collision theory for hard spheres 5 Å across gives WH$_{2}$(O)F$_{2}$ + AlH$_{3}$ → WH$_{3}$(O)F + AlH$_{2}$F (gas-phase ligand exchange) (remark: not checked against measurements; no saddle was found, and the real rate may be far lower; the pair may be trapped as a complex) an upper bound on log10(k$_{∞}$/cm³ molecule⁻¹ s⁻¹) at 100 °C of -9.4, an upper bound on log10(k$_{∞}$/cm³ molecule⁻¹ s⁻¹) at 200 °C of -9.3, an upper bound on log10(k$_{∞}$/cm³ molecule⁻¹ s⁻¹) at 300 °C of -9.3 and an upper bound on log10(k$_{∞}$/cm³ molecule⁻¹ s⁻¹) at 400 °C of -9.2.